(11-20) hexagonal ZrSiC2 surface (P63mc), thickness t = 8.4 Å
functional: PBEsol
mean nearest-neighbour distance: 1.908 Å
slab thickness d between the centres of the outermost atoms: 7.037 Å
separation of the closest pair of atoms: 1.782 Å

rhombohedral zinc silicon nitride (R-3m)
functional: HSE06@PBE
calculated bandgap energy: 3.4 eV

CdO (P42/mnm), (001) surface, 5.4 Å film
functional: r2SCAN
electron affinity (EA): 4.8 eV

rhombohedral SrZrBi2 intermetallic (R-3m), (11-20) surface plane, thickness t = 8.6 Å
functional: PBEsol
E_vac − E_VBM: 3.7 eV